DFT results

Crystal & Symmetry & Case & Functional & Calculated bandgap [eV] \\
\hline
CO2 & P42/mnm & at 1 gigapascals & PBEsol0 & 9.1 \\